Simulation summary

formula  system  functional  remark  thermodynamically stable charge state for all Fermi levels in the gap of amorphous In₃GaZn₂O₈ [e]
near-interfacial Zn_i defect in an a-HfO₂/a-In₃GaZn₂O₈ stack  3.9 Å into the amorphous HfO2 from interface 2, bonded to 5 O at charge +2  DFT-HSE06  one site in one model; shallow levels aren't counted  2